compound & space group & case & theory & remark & result \\
\hline
β-Ga2O3 & C2/m & Ni on Ga's site, in its lowest form at each charge & DFT-HSE06 & the supercell may bias an open shell's anisotropy; not checked against measurements & slope of the formation energy with tensile biaxial strain in the (001) plane (charge 0) 47 meV/%; slope of the formation energy with tensile strain under uniaxial stress along [100] (charge 0) 34 meV/% \\
the gas-phase oxidative addition Pt(CH3)2(CO)2 + H2 → PtH2(CH3)2(CO)2 & - & - & transition-state theory with Eckart tunneling on ωB97M-V//ωB97X-D3(BJ) & this method missed its lab check on rates; may be far slower at low pressure & log10 of the reaction probability per collision (100 °C, high-pressure limit) -19.1; log10 of the reaction probability per collision (200 °C, high-pressure limit) -15.8; log10 of the reaction probability per collision (300 °C, high-pressure limit) -13.7; log10 of the reaction probability per collision (400 °C, high-pressure limit) -12.2 \\
amorphous mixed oxide of indium, gallium and zinc in the atomic proportions 3:1:2 & - & O atom (bonded to 2 In and 1 Ga; 1.69 Å from the defect) at interstitial H (charge -1; as a hydroxyl; nearest metals Zn at 2.3 Å, Ga at 2.4 Å, Zn at 2.7 Å, In at 2.8 Å and Ga at 2.8 Å) & DFT-r2SCAN & such values missed their lab check; a learned potential made the glass; it may ionize in a larger cell; metals trap two of the electrons, and in HSE06 such forms are almost never as stable as charge +1; includes a lasting rearrangement of the glass & quadrupole coupling C_Q of ¹⁷O 4.21 MHz; field-gradient asymmetry η 0.41 \\
Si–N bond scission by aqueous HF/H$_3$PO$_4$ in the SiN_x model cluster Si(NHSiH$_3$)$_2$F-NHSiH$_3$ & - & with 3 extra water molecules treated explicitly, 1 mol L⁻¹ preassembled etchant, via an associative pathway & ωB97M-V/SMD//B3LYP-D4 & this method missed its lab check & electronic energy of the reactant complex relative to the separated reactants -33.5 kJ/mol; electronic energy of the first transition state relative to the separated reactants (Si-F forms and H transfer) -18.3 kJ/mol; electronic energy of the first intermediate relative to the separated reactants (adduct) -94.8 kJ/mol; electronic energy of the second transition state relative to the separated reactants (2 H transfers) -65.7 kJ/mol; electronic energy of the second intermediate relative to the separated reactants (adduct) -87.7 kJ/mol; electronic energy of the third transition state relative to the separated reactants (Si-O forms) -74.9 kJ/mol \\
amorphous mixed oxide of indium, gallium and zinc in the atomic proportions 1:1:2 & - & In atom (with a share of the trapped electrons; neighbours O at 2.20, 2.21, 2.31, 2.34 and 2.39 Å; nearest metal Zn at 2.95 Å; 2.98 Å from the defect) at interstitial H (charge -1; as a hydroxyl; nearest metals Zn at 2.4 Å, Zn at 2.4 Å, Zn at 2.5 Å, Ga at 2.8 Å and In at 3.0 Å) & LAK ΔSCF on r²SCAN geometries & not checked against measurements; a learned potential made the glass; it may ionize in a larger cell; metals trap two of the electrons, and in HSE06 such forms are almost never as stable as charge +1; without the cell's charged background, about 0.2 eV higher per unit of positive charge & core-level In 3d binding-energy shift (relative to its element's mean in the defect-free film) -0.25 eV \\
bare TiN(100) versus amorphous SiO2 with 4.1 OH per nm² & - & initial uptake of Mo(C6H6)2 after the inhibitor bis(dimethylamino)dimethylsilane (100 Pa; a layer with a one-molecule gap in each cell wherever it stays), precursor at 10 Pa & transition-state theory on optB88-vdW//r²SCAN+rVV10 (no better than guessing on published processes) & r2SCAN+rVV10 missed its lab check on sticking probabilities; first steps on ideal surfaces, not a film's selectivity; one patch of a glass that a learned potential made; the limits are for a further step that takes 1 s or no time; the slab has a lower form; this approach missed its lab check on selectivity; uptake on SiO2 is rough; uptake on TiN(100) is rough & lower limit of log10 of the uptake rate on TiN(100) over that on SiO2 (350 °C) 5.5; upper limit of log10 of the uptake rate on TiN(100) over that on SiO2 (350 °C) 7.0 \\
La-doped wurtzite AlN (8.33% of cations replaced), dopants in full columns along [0001] & - & zero stress, Al$_{44}$La$_4$N$_{48}$ supercell, lowest-energy unconstrained polarization switching path found for 48 formula units & r²SCAN+rVV10 & - & volume per cation site (at the transition state) 22.58 Å³; c/a ratio (at the transition state) 1.633; calculated band gap (at the transition state) 3.30 eV \\
Ge–Ge bond rupture on H₂O attack in aqueous medium (germanium represented by the cluster Ge(GeH$_3$)$_2$(OH)–GeH$_3$) & - & extra explicit H2O: 3, medium: pure water, mechanism: direct with no adduct & ωB97M-V/SMD//B3LYP-D4 & this method missed its lab check & electronic energy of the reactant complex relative to the separated reactants -36.3 kJ/mol; electronic energy of the intermediate relative to the separated reactants (with the bond broken and a new group on the center) 88.9 kJ/mol; electronic energy of the second transition state relative to the separated reactants (H transfer) 91.2 kJ/mol; electronic energy of the product complex relative to the separated reactants -25.7 kJ/mol \\
otherwise hydrogen-covered silicon (110) face & - & band of the Si-H stretch of SiH bonded to three Si (2 modes per cell) at the reacting site before the step Si2H6(g) → SiH3* + SiH3* (at two bonded surface atoms (bare Ge and bare Ge)), cell covering 1.3 square nanometres & DFT-PBEsol & - & harmonic wavenumber (intensity-weighted mean) 2078 cm-1 \\
Si–N bond-breaking reaction between OH⁻ and a cluster mimicking silicon nitride (Si(NH$_2$)F$_2$-NHSiH$_3$) under aqueous conditions & - & 3 additional explicit H₂O, etchant at 1 mol L⁻¹, associative reaction path & ωB97M-V/C-PCM//B3LYP-D4 & this method missed its lab check & Gibbs energy of the product complex relative to the separated reactants (25 °C) -70.4 kJ/mol \\
bare RuAl(110) & - & surface Ru atom (bonded to 6 Al and 4 Ru, and to Ti and I of the adsorbate; 0.2 Å above the adsorbate-free surface's top heavy atom) beside intact adsorbed TiI4, coverage 1.00 per nm² & RPBE ΔSCF on r²SCAN+rVV10 geometries & its lab check passed, but had no case like this; partly dissociated, with a bond stretched by over 18%; at best metastable, as a reacted form is lower & core-level Ru 3d5/2 binding-energy shift (relative to the substrate's own line) 0.33 eV \\
gallium arsenide (GaAs) & - & fluorine-for-arsenic substitution (F$_{\mathrm{As}}$), charge +1, spin 1/2, about Cs symmetry, nucleus: As with 4 Ga at 2.45 to 2.48 Å, 2.48 Å from the atom with the most spin & DFT-HSE06 & this charge is never the stable one; the isotropic part lacks core polarization; in a test radical the isotropic part was over 25% off the all-electron value & principal ⁷⁵As hyperfine value (smallest in size) 49.7 MHz; principal ⁷⁵As hyperfine value (middle in size) 53.7 MHz; principal ⁷⁵As hyperfine value (largest in size) 85.2 MHz \\
non-crystalline SiO$_2$ with 4.1 surface OH groups per square nanometer & - & reaction [C4H12NSi]* + Mo(C6H6)2 → [C4H12NSi]Mo(C6H6)* + C6H6 at a full inhibitor layer of bis(dimethylamino)dimethylsilane (bound by SiMe2(NMe2)2 + H* → SiC4H12N* + C2H7N; 2.1 per nm²), less one molecule per cell,, cell footprint 1.45 nm² & rev-vdW-DF2//r²SCAN+rVV10 & not checked against measurements; a structure isn't fully relaxed; one patch of a glass that a learned potential made; the reference layer relaxed to a lower form; the slab has a lower form & reaction energy (from the separated reactants to the adsorbed products) 1.58 eV; reaction energy (from the separated reactants to the separated products) 1.98 eV \\
rock-salt MgO supercell with 1 of its 16 Mg atoms replaced by Be & - & (001) epi layer, fully strained to NbN, sp. gr. C1m1 & r²SCAN+rVV10 & not checked against measurements & share of O in the valence band edge 0.98; share of O in the conduction band edge 0.50; share of Mg in the conduction band edge 0.45; share of Be in the conduction band edge 0.05 \\
the reaction Ru(dmpd)2* → Ru(dmpd)* + dmpd* on Ru(0001) & - & dmpd: 2,4-dimethylpentadienyl & RPBE//rev-vdW-DF2 & the saddle is mainly another motion than the bond's breaking; further bonds break past the saddle; the reactant is unbound in this method, so this means little & activation barrier from the adsorbed reactant 1.12 eV \\
amorphous InGaZnO4 (cooled at 270 K/ps) & - & O atom (bonded to 2 In and 3 Zn at 2.08 to 2.33 Å), defect-free, quenched sample 4 & LAK on r²SCAN geometries & such values missed their lab check; a learned potential made the glass & quadrupole coupling C_Q of ¹⁷O 2.07 MHz \\